| formula | space group | case | theory | remark | WF [eV] |
|---|---|---|---|---|---|
| Na2KP | - | film with its surfaces parallel to the (110) planes, approximately 8 Å thick, indexed in the ordered unit cell, with In on the outermost Na sites | hybrid DFT (HSE06) | - | 2.34 |
| Sc3YMg3 | P63/m | (0001)-oriented surface, thickness t = 10.5 Å | HSE03 | - | 3.78 |
| SnPd5Te2 | - | neutral antisite Te on the Pd sublattice (Te_Pd) (12-fold site) in a sheet, periodic cell with 32 atoms | hybrid DFT (HSE06) | - | 4.57 |
| Ti4C2SSe | P-6m2 | (11-20)-oriented surface, thickness t = 8.0 Å | DFT (LDA) | - | 4.18 |
| InPt2Y2 | P4/mbm | (100)-oriented surface, thickness t = 11.5 Å | hybrid DFT (HSE06) | - | 3.17 |
| AuSc | Pm-3m | (110)-oriented surface, thickness t = 4.7 Å | DFT-PBEsol | - | 3.71 |
| Ni2Fe | I4/mmm | (110)-oriented surface, thickness t = 5.2 Å | r²SCAN+rVV10 | - | 4.80 |
| Nb2W3Mo4 | P-3m1 | (11-20) surface, 6.7 Å film | hybrid DFT (HSE06) | - | 4.77 |
| TaZrTiSe6 | - | Co-on-Ti substitution (Co_Ti) in a sheet, 1/4 substitution | hybrid DFT (HSE06) | - | 5.09 |
| MoWC2 | Imm2 | (100)-oriented surface, thickness t = 7.2 Å | EV93 | - | 3.93 |
| SnAlS2 | I4/mcm | (100)-oriented surface, thickness t = 11.7 Å | hybrid DFT (HSE06) | doubtful | 4.33 |
| PtCoSe4 | P2/m | two-dimensional (2D) nanosheet, 3 layers thick | DFT (LDA) | - | 5.68 |